We ran HSE06 on r2SCAN geometries on an O atom (bonded to 2 In and 1 Ga; to 2 In, 1 Ga and 1 Zn without the defect; 2.84 Å from the defect) at an O vacancy holding one H (charge +1; as H on metal; the missing O was bonded to 2 In, 1 Ga and 1 Zn; nearest metals In at 2.1 Å, Zn at 2.2 Å, In at 2.2 Å, Ga at 2.5 Å and Zn at 3.0 Å) in amorphous InGaZnO_x (In/Ga/Zn molar ratio 2/1/1) (remark: such values missed their lab check; a learned potential made the glass) and found that its ¹⁷O QCC (C_Q) is 5.07 MHz. When a Ga atom (neighbours O at 1.82, 1.84, 1.84 and 1.87 Å; nearest metal Ga at 3.08 Å) in non-crystalline InGaZnO$_4$ (defect-free, melt-quenched sample 2) is calculated with r²SCAN (remark: not checked against measurements; a learned potential made the glass), the initial-state Ga 1s core-level shift (CLS) from the mean Ga binding energy in the defect-free film is -0.07 eV.